Calculated properties

According to rSCAN, orthorhombic Al3RhRu3Mo (space group Amm2, No. 38) (remark: doubtful: it includes the strain energy of another functional's geometry) has a ΔE_f of -0.65 eV atom⁻¹.

At the PET-OMAD-S (machine-learned potential) level, cubic SnV3N (space group Pm-3m, No. 221) shows a ΔE_f of -0.70 eV atom⁻¹.

At the r2SCAN+D4 level, orthorhombic ordered KIn0.5Ga0.5H2 (space group Amm2, No. 38) (remark: doubtful: it includes the strain energy of another functional's geometry) shows a ΔE_f of -0.26 eV atom⁻¹.

At the OFR2 level, tetragonal AlIr2Ti (space group I4/mmm, No. 139) shows a ΔE_f of -1.02 eV atom⁻¹.

According to rVV10, SnCl3 (space group R-3) has a ΔE_f of -1.01 eV atom⁻¹.

According to DFT-PBEsol, cubic SnCuPdSc (space group F-43m, No. 216) has a ΔE_f of -0.66 eV atom⁻¹.

At the DFT-r2SCAN level, orthorhombic TiGeTe4 (space group P21212, No. 18) shows a ΔE_f of -0.29 eV atom⁻¹.

According to DFT-r2SCAN, trigonal Pb2BaS3 (space group P-3m1, No. 164) has a ΔE_f of -1.24 eV atom⁻¹.